{"compound": "L12 hafnium trialuminide", "method": "PET-OMAD, Reuss's bound at 300 K (on a structure that the potential relaxed and DFT didn't)", "MLFF Reuss bound on the bulk modulus at T = 300 K [GPa]": 87}